Simulation summary

DFT-PBEsol run on Cu (#225), Co impurity on the (111) surface, 12.4 Å terraces separated by type-A steps on unreconstructed (557), with one Co atom adsorbed in a threefold fcc terrace hollow for every 7.6 Å of step finished: height relative to the unrelaxed terrace = 1.72 Å, minimum Co-Cu distance = 2.31 Å